Simulation summary

Within PET-OMat-S (machine-learned potential), rhombohedral ZrSi$_2$N$_4$ (R3m, rhombohedral) (+3.6% biaxial strain in the (0001) plane, other dimensions held) is found to have an E$_{strain}$ of 39.25 meV per atom and an average of the two in-plane principal stresses (tension taken as positive) of 14.77 GPa.
orthorhombic CrMo$_7$N$_8$ (Pmm2, orthorhombic) (+2.4% biaxial strain in the (001) plane, other dimensions held) was studied in PBEsol (remark: doubtful), where its E$_{strain}$ equals 30.48 meV per atom.
orthorhombic ordered Hf$_{0.5}$Zr$_{0.25}$Ti$_{0.25}$O$_2$ (Pmm2, orthorhombic) (+3% uniaxial strain along [100], other dimensions held) was studied in PET-OMAD-S (machine-learned potential), where its E$_{strain}$ equals 11.44 meV per atom and its σ$_{uniaxial}$ (tensile > 0) equals 8.990 GPa.
Within r2SCAN, monoclinic Pb$_2$CrO$_5$ (C2/m, monoclinic) (-0.8% uniaxial strain along [100]) is found to have an E$_{strain}$ of 0.233 meV per atom and a σ$_{uniaxial}$ (tensile > 0) of -0.572 GPa.
Within PET-MAD-S 1.6 (machine-learned potential), tetragonal AuHf$_2$ (I4/mmm, tetragonal) (+1.5% biaxial strain in the (001) plane) is found to have an E$_{strain}$ of 1.666 meV per atom and an average of the two in-plane principal stresses (tension taken as positive) of 0.891 GPa.
Within PET-OMat-S (machine-learned potential), 4H-germanium (-2.4% biaxial strain in the (0001) plane) is found to have an E$_{strain}$ of 12.86 meV per atom and an average of the two in-plane principal stresses (tension taken as positive) of -3.754 GPa.
PdPt3Ge4 (Pm) (+2.25% biaxial strain in the (010) plane, other dimensions held) was studied in PET-OMAD-S (machine-learned potential), where its E$_{strain}$ equals 15.63 meV per atom and its average of the two in-plane principal stresses (tension taken as positive) equals 6.573 GPa.
orthorhombic ordered Hf$_{0.25}$Zr$_{0.75}$O$_2$ (Pmm2, orthorhombic) (-1% biaxial strain in the (100) plane) was studied in PET-OMat-S (machine-learned potential), where its E$_{strain}$ equals 1.965 meV per atom and its average of the two in-plane principal stresses (tension taken as positive) equals -2.801 GPa.
2H-tungsten diselenide (P6$_3$/mmc, hexagonal) (-4.5% biaxial strain in the (0001) plane) was studied in GFN1-xTB (tight binding), where its E$_{strain}$ equals 53.06 meV per atom and its average of the two in-plane principal stresses (tension taken as positive) equals -10.96 GPa.
hexagonal mercury sulfide (HgS) (P6$_3$mc, hexagonal) (+1.5% biaxial strain in the (0001) plane) was studied in PBEsol, where its E$_{strain}$ equals 3.330 meV per atom and its average of the two in-plane principal stresses (tension taken as positive) equals 1.435 GPa.
Within EAM (force field), monoclinic Mo$_4$TaTi (P2/m, monoclinic) (-0.75% biaxial strain in the (001) plane) is found to have an E$_{strain}$ of 2.186 meV per atom and an average of the two in-plane principal stresses (tension taken as positive) of -2.867 GPa.
Within rev-vdW-DF2, WZ aluminum arsenide (+1.5% biaxial strain in the (0001) plane) is found to have an E$_{strain}$ of 5.033 meV per atom and an average of the two in-plane principal stresses (tension taken as positive) of 2.235 GPa.
GaAlP2 (P-4m2) (+1% biaxial strain in the (001) plane) was studied in rSCAN, where its E$_{strain}$ equals 1.826 meV per atom and its average of the two in-plane principal stresses (tension taken as positive) equals 1.414 GPa.
Within SevenNet-l3i5 (machine-learned potential), orthorhombic ordered Si$_{0.5}$Ge$_{0.25}$Sn$_{0.25}$ (Pmm2, orthorhombic) (-2.4% biaxial strain in the (001) plane) is found to have an E$_{strain}$ of 9.941 meV per atom and an average of the two in-plane principal stresses (tension taken as positive) of -2.731 GPa.
Within MACE-MPA-0 (machine-learned potential), MnFeNi2 (Pmm2) (-3.6% uniaxial strain along [100]) is found to have an E$_{strain}$ of 10.39 meV per atom and a σ$_{uniaxial}$ (tensile > 0) of -8.282 GPa.
Within PBE, monoclinic AlGa$_5$N$_5$P (Cm, monoclinic) (+0.5% uniaxial strain along [010]) is found to have an E$_{strain}$ of 0.227 meV per atom and a σ$_{uniaxial}$ (tensile > 0) of 1.187 GPa.
Within PBE, monoclinic Na$_4$B$_2$O$_5$ (C2/c, monoclinic) (+1% biaxial strain in the (100) plane) is found to have an E$_{strain}$ of 0.385 meV per atom and an average of the two in-plane principal stresses (tension taken as positive) of 0.706 GPa.
tetragonal lithium hexafluorotitanate (Li$_2$TiF$_6$) (P4$_2$/mnm, tetragonal) (-3% biaxial strain in the (001) plane) was studied in PET-MAD-S 1.6 (machine-learned potential), where its E$_{strain}$ equals 7.844 meV per atom and its average of the two in-plane principal stresses (tension taken as positive) equals -4.181 GPa.
spinel CdAl2O4 (Fd-3m) (+1.6% uniaxial strain along [001]) was studied in MACE-MPA-0 (machine-learned potential), where its E$_{strain}$ equals 0.740 meV per atom and its σ$_{uniaxial}$ (tensile > 0) equals 1.406 GPa.
Ge5Si9 (R3m) (+1% biaxial strain in the (10-10) plane, other dimensions held) was studied in PBEsol, where its E$_{strain}$ equals 2.591 meV per atom and its average of the two in-plane principal stresses (tension taken as positive) equals 1.982 GPa.
FeAl2O4 (Fd-3m) (+2.25% biaxial strain in the (001) plane) was studied in PBEsol (remark: doubtful), where its E$_{strain}$ equals 6.496 meV per atom.
tiemannite (mercury selenide) (-2.4% biaxial strain in the (111) plane) was studied in PBEsol+D3(BJ)-ATM, where its E$_{strain}$ equals 8.368 meV per atom and its average of the two in-plane principal stresses (tension taken as positive) equals -1.961 GPa.
α-quartz silica (-4.5% biaxial strain in the (0001) plane) was studied in MACE-MPA-0 (machine-learned potential), where its E$_{strain}$ equals 15.50 meV per atom and its average of the two in-plane principal stresses (tension taken as positive) equals -4.439 GPa.
MoP (P-6m2) (-3% biaxial strain in the (10-10) plane) was studied in PET-OMAD-S (machine-learned potential), where its E$_{strain}$ equals 32.57 meV per atom and its average of the two in-plane principal stresses (tension taken as positive) equals -12.80 GPa.